Within PBEsol ΔSCF on r2SCAN+rVV10 geometries, a C atom (in CH3; bonded to 3 H, and to 3 Ru of the surface; one of 2 alike) of reacted AlMe3 (split into CH3Al (on Ru) and 2 × CH3 (on Ru)) on clean Ru(0001) surface (surface coverage 0.99 nm⁻²) (remark: its lab check passed, but had no case like this; other products may be lower) is found to have a core-level C 1s binding energy (from the Fermi level, calibrated to one measured line) of 284.30 eV.
A C atom (in C2H5; bonded to 3 H and C) of reacted AlEt3 (split into C4H10Al (on O) and C2H5 (on Si)) on amorphous SiO2 with 4.1 OH groups/nm² (surface coverage 0.69 nm⁻²) was studied in HSE06 ΔSCF on r2SCAN+rVV10 geometries (remark: its lab check passed, but had no case like this; one small patch, and a learned potential made the glass; the surface is metastable, as it has a lower form; other products may be lower), where its core-level C 1s binding energy (from the vacuum level of the adsorbate-free surface, calibrated to one measured line) equals 289.80 eV.